Compound	Space group	Method	Volume per atom [Å³ per atom]
Ba2SnPbO6	R3	DFT (PBEsol)	16.6